Computed values

Calculations on tetragonal PtNi3 [I4/mmm] (no spin) with PBEsol+SOC yield a DOS near EF (about ±0.4 eV) of 2.002 states/eV per atom. With PBEsol, we obtain for rhombohedral LaAu2Sn [R-3m] a DOS near EF (about ±0.4 eV) of 0.408 states/eV per atom.